Calculated properties

## MgAgAs-type ErPtSb
GW (G0W0@r2SCAN) results
remark: 4f levels left out
calculated minimum direct energy gap: 0.41 eV

## Ca5Si2Bi2 in Cmce, orthorhombic
r2SCAN+rVV10 results
average volume per atom: 29 Å³ per atom